According to PBEsol on HSE06 geometries, the nitrogen–copper complex (N_O–Cuᵢ) in α-quartz silicon(IV) oxide (space group P3₂21) (charge +1, spin 1/2, about C1 symmetry, nucleus: O with 2 Si at 1.64 to 1.67 Å and 1 Cu at 2.20 Å, 2.2 Å from the atom with the most spin) (remark: the sign means little, as η is near 1) has a ¹⁷O quadrupolar coupling constant CQ of -4.43 MHz.

At the r2SCAN on HSE06 geometries level, iron incorporated on the hafnium sublattice (Fe_Hf) in baddeleyite-type hafnium(IV) oxide (charge -1, spin 5/2, about C1 symmetry, nucleus: O with 3 Hf at 2.13 to 2.24 Å and 1 Fe at 2.17 Å, 2.17 Å from the atom with the most spin) shows a ¹⁷O quadrupolar coupling constant CQ of -1.12 MHz and a Voronoi spin population of the atom of 0.082 electrons.

At the r2SCAN on HSE06 geometries level, copper incorporated on the gallium sublattice (Cu_Ga) in β-gallium sesquioxide (space group C2/m) (charge +1, spin 3/2, on the Ga site with 6 O at a mean 2.00 Å, about Cs symmetry, nucleus: O with 3 Ga at 1.88 to 2.10 Å and 1 Cu at 1.94 Å, 1.94 Å from the atom with the most spin) shows a ¹⁷O quadrupolar coupling constant CQ of 2.76 MHz and a Voronoi spin population of the atom of 0.199 electrons.

According to r2SCAN on HSE06 geometries, germanium incorporated on the hafnium sublattice (Ge_Hf) in ordered Hf₀.₅Zr₀.₅O₂ (space group Pc) (polar orthorhombic phase, Hf and Zr in alternate (001) planes, charge -1, spin 1/2, about C1 symmetry, nucleus: O with 1 Ge at 1.86 Å, 1 Hf at 2.14 Å and 1 Zr at 2.20 Å, 1.86 Å from the atom with the most spin) (remark: this charge is never the stable one) has a ¹⁷O quadrupolar coupling constant CQ of -4.28 MHz and a Voronoi spin population of the atom of 0.099 electrons.

At the PBEsol on HSE06 geometries level, the copper–vacancy complex (Cu_Zn–V_Zn) in ZnO (zinc monoxide) (charge 0, spin 3/2, about C1 symmetry, nucleus: O with 1 Cu at 1.94 Å and 3 Zn at 1.94 to 2.01 Å, 1.94 Å from the atom with the most spin) (remark: another electronic state than HSE06's; sensitive to the k-mesh; the sign means little, as η is near 1) shows a ¹⁷O quadrupolar coupling constant CQ of 0.69 MHz.

At the r2SCAN on HSE06 geometries level, iron at an interstitial site (Feᵢ) in sapphire (aluminum(III) oxide) (charge +3, spin 1/2, about Ci symmetry, nucleus: O with 1 Fe at 1.88 Å and 4 Al at 1.91 to 2.16 Å, 1.88 Å from the atom with the most spin, mean of 2 alike) shows a ¹⁷O quadrupolar coupling constant CQ of -2.92 MHz and a Voronoi spin population of the atom of 0.018 electrons.

According to DD-PBE0 on HSE06 geometries, Al on Ti's site next to a vacancy of O in anatase TiO2 (space group I41/amd) (charge +2, spin 1/2, about C1 symmetry, nucleus: O with 3 Ti at 1.90 to 2.03 Å, 2.7 Å from the atom with the most spin) (remark: the defect's images may have set the spin's place; the sign means little, as η is near 1) has a ¹⁷O quadrupolar coupling constant CQ of -1.03 MHz.

According to HSE06, magnesium incorporated on the titanium sublattice (Mg_Ti) in antiferrodistortive strontium titanium trioxide (charge -1, spin 1/2, about C1 symmetry, nucleus: O with 2 Ti at 1.90 to 2.06 Å and 4 Sr at 2.75 to 2.79 Å, 5.18 Å from the atom with the most spin) (remark: this charge is never the stable one; some of the distortion may be the host's own; the sign means little, as η is near 1) has a ¹⁷O quadrupolar coupling constant CQ of -1.19 MHz and an electric field gradient asymmetry parameter of 0.96.

At the DD-PBE0 on HSE06 geometries level, phosphorus incorporated on the oxygen sublattice (P_O) in InGaZnO₄ (indium gallium zinc oxide) (space group P2/m) (Ga and Zn ordered in rows, charge +2, spin 1/2, on the O site with 2 Ga and 2 Zn at a mean 2.03 Å, about C1 symmetry, nucleus: O with 1 P at 1.61 Å and 1 In at 2.20 Å, 1.61 Å from the atom with the most spin) (remark: this charge is never the stable one; the sign means little, as η is near 1) shows a ¹⁷O quadrupolar coupling constant CQ of -6.29 MHz.

According to r2SCAN on HSE06 geometries, a magnesium monovacancy (V_Mg) in MgO (magnesium monoxide) (charge -1, spin 1/2, about C4v symmetry, nucleus: O with 6 Mg at 2.08 to 2.15 Å, 2.93 Å from the atom with the most spin, mean of 4 alike) (remark: HSE06, which gave the structure, may spread the hole too far) has a ¹⁷O quadrupolar coupling constant CQ of -0.65 MHz and a Voronoi spin population of the atom of 0.032 electrons.

According to r2SCAN on HSE06 geometries, a zirconium monovacancy (V_Zr) in monoclinic zirconium(IV) oxide (space group P2₁/c) (charge -3, spin 1/2, about C1 symmetry, nucleus: O with 2 Zr at 1.92 to 1.96 Å, 2.86 Å from the atom with the most spin) (remark: this charge is never the stable one) has a ¹⁷O quadrupolar coupling constant CQ of 1.36 MHz and a Voronoi spin population of the atom of 0.016 electrons.

At the PBEsol on HSE06 geometries level, a germanium monovacancy (V_Ge) in argutite (germanium(IV) oxide) (charge -2, spin 1, about Ci symmetry, nucleus: O with 2 Ge at 1.90 Å, with the most spin, mean of 2 alike) (remark: the sign means little, as η is near 1) shows a ¹⁷O quadrupolar coupling constant CQ of -7.02 MHz.

At the r2SCAN on HSE06 geometries level, Zn on Si's site in Si2N2O (space group Cmc21) (charge -1, spin 1/2, about C1 symmetry, nucleus: O with 2 Si at 1.62 to 1.63 Å, 2.66 Å from the atom with the most spin) shows a ¹⁷O quadrupolar coupling constant CQ of -4.90 MHz and a Voronoi spin population of the atom of 0.018 electrons.

According to r2SCAN on HSE06 geometries, an indium monovacancy (V_In) in bixbyite diindium trioxide (space group Ia3̄) (charge +1, spin 1, on the In site with 6 O at a mean 2.19 Å, about C1 symmetry, nucleus: O with 3 In at 2.17 to 2.29 Å, with the most spin) (remark: a lower, rearranged state exists; the state is in doubt) has a ¹⁷O quadrupolar coupling constant CQ of -11.8 MHz and a Voronoi spin population of the atom of 0.770 electrons.

According to DD-PBE0 on HSE06 geometries, the vacancy–vacancy complex (V_O–V_O) in hexagonal lanthanum sesquioxide (space group P3̄m1) (charge -3, spin 3/2, on the O site with 4 La at a mean 2.39 Å and the O site with 4 La at a mean 2.39 Å, about C2h symmetry, nucleus: O with 4 La at 2.33 to 2.44 Å, 4.6 Å from the atom with the most spin, mean of 4 alike) (remark: the ground state is unsure; the sign means little, as η is near 1) has a ¹⁷O quadrupolar coupling constant CQ of 0.70 MHz.